Computed values

*SiClN(CH₃)₂ → *SiN(CH₃)₂ + *Cl on t-MoSi₂(112) (tetragonal phase, Si-terminated) was studied in harmonic transition-state theory on r²SCAN+rVV10//rev-vdW-DF2 (remark: the same calculation in rev-vdW-DF2 missed its lab check on barriers), where its base-10 logarithm of the forward reaction rate constant in s⁻¹ at 200 °C equals 6.9, its base-10 logarithm of the forward reaction rate constant in s⁻¹ at 300 °C equals 8.0, its base-10 logarithm of the forward reaction rate constant in s⁻¹ at 400 °C equals 8.7 and its base-10 logarithm of the per-site reverse rate constant in s⁻¹ at 300 °C and unit coverages equals 7.5. the reaction Co(iPr-amd)2* + H* → Co(iPr-amd)* + HiPr-amd* on Al/Co-terminated CoAl(110) (HiPr-amd: N,N'-diisopropylacetamidine, iPr-amd: N,N'-diisopropylacetamidinate) was studied in harmonic transition-state theory on optB88-vdW//rev-vdW-DF2 (remark: the same calculation in rev-vdW-DF2 missed its lab check on barriers; the program warned about an electronic state), where its log10 of the forward rate constant in s⁻¹ at 200 °C, per site at unit coverages equals -13.4, its log10 of the forward rate constant in s⁻¹ at 300 °C, per site at unit coverages equals -9.2, its log10 of the forward rate constant in s⁻¹ at 400 °C, per site at unit coverages equals -6.1 and its base-10 logarithm of the per-site reverse rate constant in s⁻¹ at 300 °C and unit coverages equals -10.2. the reaction CH2CHCCH2* + O* → CH2CCHCH* + OH* on Rh(111) was studied in harmonic transition-state theory on r²SCAN+rVV10//rev-vdW-DF2 (remark: the same calculation in rev-vdW-DF2 missed its lab check on barriers; the slab's lower magnetic state isn't used), where its log10 of the forward rate constant in s⁻¹ at 200 °C, per site at unit coverages equals -0.6, its log10 of the forward rate constant in s⁻¹ at 300 °C, per site at unit coverages equals 1.8, its log10 of the forward rate constant in s⁻¹ at 400 °C, per site at unit coverages equals 3.5 and its base-10 logarithm of the per-site reverse rate constant in s⁻¹ at 300 °C and unit coverages equals 1.8. the surface reaction COOH_ads → COH_ads + O_ads on single-crystal Ir(211) was studied in harmonic transition-state theory on RPBE//rev-vdW-DF2, where its base-10 logarithm of the forward reaction rate constant in s⁻¹ at 200 °C equals -7.3, its base-10 logarithm of the forward reaction rate constant in s⁻¹ at 300 °C equals -3.8, its base-10 logarithm of the forward reaction rate constant in s⁻¹ at 400 °C equals -1.4 and its base-10 logarithm of the per-site reverse rate constant in s⁻¹ at 300 °C and unit coverages equals -4.8. Within harmonic transition-state theory on r²SCAN+rVV10//rev-vdW-DF2, the reaction MoO2(acac)2* + O* → MoO2(acac)* + CH3C(O)2CHC(CH3)O* on Mo(111) (acac: acetylacetonate) (remark: the same calculation in rev-vdW-DF2 missed its lab check on barriers; the saddle is only one stage's, and another may be higher; the barrier may be too low, as DFT didn't follow the whole path; DFT didn't follow the whole path) is found to have a log10 of the forward rate constant in s⁻¹ at 200 °C, per site at unit coverages of -1.7, a log10 of the forward rate constant in s⁻¹ at 300 °C, per site at unit coverages of 0.8, a log10 of the forward rate constant in s⁻¹ at 400 °C, per site at unit coverages of 2.5 and a base-10 logarithm of the per-site reverse rate constant in s⁻¹ at 300 °C and unit coverages of -3.8. the step in which adsorbed CHCHCHCHCH and adsorbed O react to give adsorbed CHCHCHCHC and adsorbed OH on Ru(10-11) was studied in harmonic transition-state theory on r²SCAN+rVV10//rev-vdW-DF2 (remark: the same calculation in rev-vdW-DF2 missed its lab check on barriers), where its log10 of the forward rate constant in s⁻¹ at 200 °C, per site at unit coverages equals -0.8, its log10 of the forward rate constant in s⁻¹ at 300 °C, per site at unit coverages equals 1.6, its log10 of the forward rate constant in s⁻¹ at 400 °C, per site at unit coverages equals 3.4 and its base-10 logarithm of the per-site reverse rate constant in s⁻¹ at 300 °C and unit coverages equals 0.3. the reaction cyclo[CH(SiI3)CHCHCHCH]* → cyclo[CH(SiI2)CHCHCHCH]* + I* on Si-terminated CoSi2(111) was studied in harmonic transition-state theory on r²SCAN+rVV10//rev-vdW-DF2 (remark: the same calculation in rev-vdW-DF2 missed its lab check on barriers), where its base-10 logarithm of the forward reaction rate constant in s⁻¹ at 200 °C equals 4.4, its base-10 logarithm of the forward reaction rate constant in s⁻¹ at 300 °C equals 6.1, its base-10 logarithm of the forward reaction rate constant in s⁻¹ at 400 °C equals 7.3, its base-10 logarithm of the per-site reverse rate constant in s⁻¹ at 300 °C and unit coverages equals -6.7 and its log10 of the probability of reaction per surface impingement from the gas at 300 °C equals -2.7. the surface reaction BHCl₂_ads → BCl₂_ads + H_ads on single-crystal Co(0001) was studied in harmonic transition-state theory on optB88-vdW//rev-vdW-DF2 (remark: the same calculation in rev-vdW-DF2 missed its lab check on barriers), where its base-10 logarithm of the forward reaction rate constant in s⁻¹ at 200 °C equals 11.3, its base-10 logarithm of the forward reaction rate constant in s⁻¹ at 300 °C equals 11.8, its base-10 logarithm of the forward reaction rate constant in s⁻¹ at 400 °C equals 12.1, its base-10 logarithm of the per-site reverse rate constant in s⁻¹ at 300 °C and unit coverages equals 12.3 and its log10 of the probability of reaction per surface impingement from the gas at 300 °C equals 0.0. Within harmonic transition-state theory on RPBE//rev-vdW-DF2, the reaction Ni(EtCp)2* → Ni(cyclo[C(CHCH3)CHCHCHCH])(EtCp)* + H* on Ni-terminated δ-Ni2Si(100) (axes b < a < c) is found to have a base-10 logarithm of the forward reaction rate constant in s⁻¹ at 200 °C of 7.6, a base-10 logarithm of the forward reaction rate constant in s⁻¹ at 300 °C of 8.5, a base-10 logarithm of the forward reaction rate constant in s⁻¹ at 400 °C of 9.1, a base-10 logarithm of the per-site reverse rate constant in s⁻¹ at 300 °C and unit coverages of -2.5 and a log10 of the probability of reaction per surface impingement from the gas at 300 °C of -8.6. Within harmonic transition-state theory on rev-vdW-DF2, decomposition of adsorbed CH₃NC to adsorbed CH₃N and adsorbed atomic carbon on Al-terminated RuAl(100) (remark: this method missed its lab check on barriers) is found to have a base-10 logarithm of the forward reaction rate constant in s⁻¹ at 200 °C of 0.2, a base-10 logarithm of the forward reaction rate constant in s⁻¹ at 300 °C of 2.5, a base-10 logarithm of the forward reaction rate constant in s⁻¹ at 400 °C of 4.2 and a base-10 logarithm of the per-site reverse rate constant in s⁻¹ at 300 °C and unit coverages of 6.1. Within harmonic transition-state theory on optB88-vdW//rev-vdW-DF2, surface decomposition of SiHI* to SiI* + H* on the Si termination of TiSi₂(111) in the C54 phase (remark: the same calculation in rev-vdW-DF2 missed its lab check on barriers) is found to have a base-10 logarithm of the forward reaction rate constant in s⁻¹ at 200 °C of 7.4, a base-10 logarithm of the forward reaction rate constant in s⁻¹ at 300 °C of 8.4, a base-10 logarithm of the forward reaction rate constant in s⁻¹ at 400 °C of 9.1 and a base-10 logarithm of the per-site reverse rate constant in s⁻¹ at 300 °C and unit coverages of 9.4. Within harmonic transition-state theory on r²SCAN+rVV10//rev-vdW-DF2, *H₂O + *I → *HI + *OH on the mixed Al/Rh-terminated RhAl(110) surface (remark: the same calculation in rev-vdW-DF2 missed its lab check on barriers) is found to have a log10 of the forward rate constant in s⁻¹ at 200 °C, per site at unit coverages of -0.4, a log10 of the forward rate constant in s⁻¹ at 300 °C, per site at unit coverages of 1.8, a log10 of the forward rate constant in s⁻¹ at 400 °C, per site at unit coverages of 3.4 and a base-10 logarithm of the per-site reverse rate constant in s⁻¹ at 300 °C and unit coverages of 12.1. the reaction SiN(C(CH3)(NCH3))(CH3)* → Me-amd* + Si* on Si-terminated IrSi(011) (axes b < a < c) (Me-amd: N,N'-dimethylacetamidinate) was studied in harmonic transition-state theory on optB88-vdW//rev-vdW-DF2 (remark: the same calculation in rev-vdW-DF2 missed its lab check on barriers), where its base-10 logarithm of the forward reaction rate constant in s⁻¹ at 200 °C equals 3.0, its base-10 logarithm of the forward reaction rate constant in s⁻¹ at 300 °C equals 4.7, its base-10 logarithm of the forward reaction rate constant in s⁻¹ at 400 °C equals 6.0 and its base-10 logarithm of the per-site reverse rate constant in s⁻¹ at 300 °C and unit coverages equals 7.6. CH₃CH₂CH₂CH₂(ads) → CH₃CH₂CH₂CH(ads) + H(ads) on NiAl(110) with mixed Al/Ni termination was studied in harmonic transition-state theory on rev-vdW-DF2 (remark: this method missed its lab check on barriers), where its base-10 logarithm of the forward reaction rate constant in s⁻¹ at 200 °C equals 6.2, its base-10 logarithm of the forward reaction rate constant in s⁻¹ at 300 °C equals 7.4, its base-10 logarithm of the forward reaction rate constant in s⁻¹ at 400 °C equals 8.3 and its base-10 logarithm of the per-site reverse rate constant in s⁻¹ at 300 °C and unit coverages equals 8.9. Within harmonic transition-state theory on optB88-vdW//rev-vdW-DF2, SiH₃N(CH₃)₂(ads) → SiH₂N(CH₃)₂(ads) + H(ads) on NiSi(111) with mixed Ni/Si termination (remark: the same calculation in rev-vdW-DF2 missed its lab check on barriers; the saddle has no imaginary mode on a rigid slab; it probably has a faster way to split; the saddle is mainly another motion than the bond's breaking) is found to have a base-10 logarithm of the forward reaction rate constant in s⁻¹ at 200 °C of 11.0, a base-10 logarithm of the forward reaction rate constant in s⁻¹ at 300 °C of 11.2, a base-10 logarithm of the forward reaction rate constant in s⁻¹ at 400 °C of 11.3, a base-10 logarithm of the per-site reverse rate constant in s⁻¹ at 300 °C and unit coverages of 1.9 and a log10 of the probability of reaction per surface impingement from the gas at 300 °C of 0.0. surface decomposition of SiHOCH₃* to SiOCH₃* + H* on the Si termination of TaSi₂(10-12) was studied in harmonic transition-state theory on RPBE//rev-vdW-DF2 (remark: the surface itself rearranges), where its base-10 logarithm of the forward reaction rate constant in s⁻¹ at 200 °C equals 13.0, its base-10 logarithm of the forward reaction rate constant in s⁻¹ at 300 °C equals 13.1 and its base-10 logarithm of the forward reaction rate constant in s⁻¹ at 400 °C equals 13.1. Within harmonic transition-state theory on rev-vdW-DF2, the reaction SiH4* + F* → SiH3* + HF* on Si-terminated PtSi(011) (axes b < a < c) (remark: this method missed its lab check on barriers) is found to have a log10 of the forward rate constant in s⁻¹ at 200 °C, per site at unit coverages of -6.9, a log10 of the forward rate constant in s⁻¹ at 300 °C, per site at unit coverages of -3.6, a log10 of the forward rate constant in s⁻¹ at 400 °C, per site at unit coverages of -1.3 and a base-10 logarithm of the per-site reverse rate constant in s⁻¹ at 300 °C and unit coverages of 4.2. the SiI₃CH₃* fragmentation step giving CH₃* + SiI₃* on an Cu(111) slab was studied in harmonic transition-state theory on optB88-vdW//rev-vdW-DF2 (remark: the same calculation in rev-vdW-DF2 missed its lab check on barriers; the path may rise further; only an estimate, as no saddle converged; further bonds break past the saddle), where its base-10 logarithm of the forward reaction rate constant in s⁻¹ at 200 °C equals 11.8, its base-10 logarithm of the forward reaction rate constant in s⁻¹ at 300 °C equals 11.8, its base-10 logarithm of the forward reaction rate constant in s⁻¹ at 400 °C equals 11.9, its base-10 logarithm of the per-site reverse rate constant in s⁻¹ at 300 °C and unit coverages equals 11.0 and its log10 of the probability of reaction per surface impingement from the gas at 300 °C equals 0.0. Within harmonic transition-state theory on RPBE//rev-vdW-DF2, the reaction AlH(CH3)2* → AlH(CH3)* + CH3* on Al-terminated Al3Ti(110) (remark: no saddle was found on the path) is found to have a base-10 logarithm of the forward reaction rate constant in s⁻¹ at 200 °C of 12.8, a base-10 logarithm of the forward reaction rate constant in s⁻¹ at 300 °C of 12.9, a base-10 logarithm of the forward reaction rate constant in s⁻¹ at 400 °C of 13.0, a base-10 logarithm of the per-site reverse rate constant in s⁻¹ at 300 °C and unit coverages of 10.9 and a log10 of the probability of reaction per surface impingement from the gas at 300 °C of 0.0. Within harmonic transition-state theory on rev-vdW-DF2, HCHO* -> CH₂* + O* on γ-TiAl(110) with Al termination (remark: this method missed its lab check on barriers; a structure isn't fully relaxed) is found to have a base-10 logarithm of the forward reaction rate constant in s⁻¹ at 200 °C of 7.2, a base-10 logarithm of the forward reaction rate constant in s⁻¹ at 300 °C of 8.4, a base-10 logarithm of the forward reaction rate constant in s⁻¹ at 400 °C of 9.2, a base-10 logarithm of the per-site reverse rate constant in s⁻¹ at 300 °C and unit coverages of -8.1 and a log10 of the probability of reaction per surface impingement from the gas at 300 °C of 0.0. Within harmonic transition-state theory on RPBE//rev-vdW-DF2, the reaction Mo(Cp)* → Mo* + (Cp)* on Mo/N-terminated β-Mo2N(001) (remark: no saddle, and the path may rise further) is found to have a base-10 logarithm of the forward reaction rate constant in s⁻¹ at 200 °C of -3.6, a base-10 logarithm of the forward reaction rate constant in s⁻¹ at 300 °C of -0.7, a base-10 logarithm of the forward reaction rate constant in s⁻¹ at 400 °C of 1.3 and a base-10 logarithm of the per-site reverse rate constant in s⁻¹ at 300 °C and unit coverages of 13.1. Within harmonic transition-state theory on RPBE//rev-vdW-DF2, the reaction Rh(CH2CHCH2)2(CH2CCH2)* → Rh(CH2CHCH2)2* + CH2CCH2* on Si-terminated MnP-type RhSi(011) (axes b < a < c) is found to have a base-10 logarithm of the forward reaction rate constant in s⁻¹ at 200 °C of 4.4, a base-10 logarithm of the forward reaction rate constant in s⁻¹ at 300 °C of 5.8, a base-10 logarithm of the forward reaction rate constant in s⁻¹ at 400 °C of 6.8 and a base-10 logarithm of the per-site reverse rate constant in s⁻¹ at 300 °C and unit coverages of 0.1. Within harmonic transition-state theory on optB88-vdW//rev-vdW-DF2, the reaction O2* → 2 O* on Sc/Si-terminated ScSi(010) (axes c < a < b) (remark: the same calculation in rev-vdW-DF2 missed its lab check on barriers; the program warned about an electronic state; it probably has a faster way to split) is found to have a base-10 logarithm of the forward reaction rate constant in s⁻¹ at 200 °C of 10.3, a base-10 logarithm of the forward reaction rate constant in s⁻¹ at 300 °C of 10.8, a base-10 logarithm of the forward reaction rate constant in s⁻¹ at 400 °C of 11.1, a base-10 logarithm of the per-site reverse rate constant in s⁻¹ at 300 °C and unit coverages of -24.8 and a log10 of the probability of reaction per surface impingement from the gas at 300 °C of 0.0.